Computed values

LaNiZn [P-62m], (10-10) surface, 6.3 Å film; PET-OMat-S (machine-learned potential); γ_surf 1.0 J/m2